Calculated properties

* zinc-blende GaAs (F-43m), As-Te pair (As_Ga–Te_As), charge 0, spin 1/2, about C3v symmetry, nucleus: As with 3 Ga at 2.44 to 2.45 Å and 1 As at 2.51 Å, 2.51 Å from the atom with the most spin, mean of 3 alike: DD-PBE0 on HSE06 geometries (remark: the isotropic part lacks core polarization) isotropic ⁷⁵As hyperfine coupling a 105 MHz, axial ⁷⁵As hyperfine coupling b (A∥ = a + 2b) 29.0 MHz